DFT results

A neutral O interstitial in ZrTa4C5 (I4/m) (30-atom cell) was studied in PBEsol, where its electronic DOS in a window of about ±0.4 eV centered on the Fermi energy equals 0.279 states/eV per atom. GaSn (I-4m2) was studied in r²SCAN, where its electronic DOS in a window of about ±0.4 eV centered on the Fermi energy equals 0.488 states/eV per atom. A15 Cr3Pt (Pm-3n) was studied in PBEsol, where its electronic DOS in a window of about ±0.4 eV centered on the Fermi energy equals 1.359 states/eV per atom. NbPbS2 (P63/mmc) was studied in r²SCAN, where its electronic DOS in a window of about ±0.4 eV centered on the Fermi energy equals 0.311 states/eV per atom. Pd substituting for Co in fluorite-type CoSi2 (Fm-3m) (12.5% Pd) was studied in AM05, where its electronic DOS in a window of about ±0.4 eV centered on the Fermi energy equals 0.303 states/eV per atom. In on the Sn site (InSn) in Heusler LiAg2Sn (1 of 8 replaced) was studied in PBE, where its electronic DOS in a window of about ±0.4 eV centered on the Fermi energy equals 0.241 states/eV per atom. ordered Zn0.25Cd0.75O (Pm-3m) was studied in PBE (remark: doubtful), where its electronic DOS in a window of about ±0.4 eV centered on the Fermi energy equals 0.047 states/eV per atom. Within PBE, ordered Hf0.2Zr0.8N (C2/m) is found to have an electronic DOS in a window of about ±0.4 eV centered on the Fermi energy of 0.315 states/eV per atom. Within PBE, ZnSiCS (R3m) is found to have an electronic DOS in a window of about ±0.4 eV centered on the Fermi energy of 0.218 states/eV per atom. Within RPBE+SOC, Hf on the Ti site (HfTi) in a sheet of TiSe2 (x_Hf = 25%) (remark: doubtful) is found to have an electronic DOS in a window of about ±0.4 eV centered on the Fermi energy of 0.227 states/eV per atom. Neutral Sb on the Mg site (SbMg) (site 4 of 7) in Mg14SnSb (Amm2) (cell size N_atoms = 32) was studied in PBEsol (remark: doubtful), where its electronic DOS in a window of about ±0.4 eV centered on the Fermi energy equals 0.410 states/eV per atom. Within r²SCAN, neutral Sb on the Hf site (SbHf) in Hf2GaSb3 (P-4m2) (cell size N_atoms = 24) is found to have an electronic DOS in a window of about ±0.4 eV centered on the Fermi energy of 0.378 states/eV per atom.